{"compound": "an adlayer of OH on Si-terminated ZrSi2(021) (axes c < a < b)", "system": "0.92 nm² cell", "method": "optB88-vdW//rev-vdW-DF2", "remark": "not checked against measurements; the surface itself rearranges; may be far too high, as forms that rebuild the surface were set aside", "integral formation energy per adsorbate at 15.3 nm⁻², H₂O(g)/H₂(g) references [eV]": -1.21, "integral formation energy per adsorbate at 19.7 nm⁻², H₂O(g)/H₂(g) references [eV]": -1.03}